Computed values

When an O atom (bonded to 2 In, 1 Ga and 1 Zn; to 1 In, 1 Ga and 1 Zn without the defect; 3.95 Å from the defect) at interstitial H (charge +1; as a hydroxyl; nearest metals Zn at 2.4 Å, Zn at 2.6 Å, In at 2.7 Å, Ga at 3.0 Å and In at 3.0 Å) in amorphous InGaZnO4 (cooled at 270 K/ps) is calculated with r2SCAN meta-GGA (remark: such values missed their lab check; a learned potential made the glass; includes a lasting rearrangement of the glass), the oxygen-17 quadrupolar coupling C_Q is 3.75 MHz and the quadrupole asymmetry parameter η is 0.13. When AlMe3 adsorbed on fluorinated wurtzite ZnO(0001), with 5.6 bridging F per nm² (coverage 0.92 per nm², reacted: split into AlC2H6 (on F and Zn) and CH3 (on Zn), 1 Al-C bond opened) is calculated with RPBE-D3//r2SCAN+rVV10 (remark: not checked against measurements; the slab has an unscreened polarization field; counts from the monomer, though the vapour can be largely dimers; other products may be lower), the ΔE_ads, reactive, from the gas phase (exothermic < 0) is -3.01 eV. We ran PBEsol on r2SCAN+rVV10 geometries on an unsupported (111) nanosheet comprising 2 cationic layers of orthorhombic Pca21-HfO2 (Ps along c, 1 × (OH⁻ on the + face, H⁺ on the − face) adsorbed per cell of area 45 Å²) (remark: not checked against measurements) and found that its E_surf (mean of both faces, relative to the crystal and free H2O at 0 K) is 0.99 J m⁻², its relative energy ΔE taking the bulk m-phase (P21/c) and isolated H2O at 0 K as zero is 757.6 meV per cation, its bulk energy difference ΔE, parent phase minus monoclinic (P21/c) phase is 60.0 meV per cation and its E(products) − E(reactants) per pair of charges put on the faces when the bare slab takes up H2O is -1.617 eV. We ran DD-PBE0 on HSE06 geometries on N on O's site next to interstitial H in alpha-Al2O3 (space group R-3c) (charge +1, spin 1/2, about C1 symmetry, nucleus: O with 4 Al at 1.86 to 2.00 Å, 2.68 Å from the atom with the most spin) and found that its ¹⁷O isotropic hyperfine coupling constant is -6.35 MHz, its ¹⁷O dipolar hyperfine coupling T (A∥ = a_iso + 2T) is -6.08 MHz, its ¹⁷O nuclear quadrupole coupling e²Qq/h is 2.17 MHz and its N↑ − N↓ in the atom's Voronoi cell is 0.032 electrons. We ran CCSD(T)//ωB97X-D3(BJ) on the gas-phase dissociation MoEt → Mo + C2H5 (remark: not checked against measurements) and found that its bond dissociation energy at 0 K is 1.86 eV. When Ir(MeCp)(cod) adsorbed on Ir(211) precovered with 7.7 O per nm² (1.82 nm² cell, cod: 1,5-cyclooctadiene) is calculated with r2SCAN+rVV10//rev-vdW-DF2 (remark: the same calculation in rev-vdW-DF2 missed its lab check on clean surfaces; an adsorbed state may be short-lived), the E_ads (negative if bound) is -2.76 eV. We ran harmonic transition-state theory on rev-vdW-DF2 on the BBB* → B2* + B* step on the Si-terminated IrSi(011) slab (axes b < a < c) (remark: this method missed its lab check on barriers; the saddle has no imaginary mode on a rigid slab) and found that its log10(k1/s⁻¹), forward step, T = 200 °C is 5.7, its log10(k1/s⁻¹), forward step, T = 300 °C is 6.9, its log10(k1/s⁻¹), forward step, T = 400 °C is 7.8 and its log10(k_rev/s⁻¹) at 300 °C, per site at unit coverages is 9.7. We ran RPBE-D3//r2SCAN+rVV10 on Cl2 adsorbed on hydroxylated monoclinic ZrO2(-111), with 4.5 bridging OH per nm² (coverage 0.75 per nm², intact) (remark: not checked against measurements; at best metastable, as a reacted form is lower in r2SCAN+rVV10; a bond of the surface opens) and found that its adsorption energy E_ads (negative = exothermic) is -0.65 eV.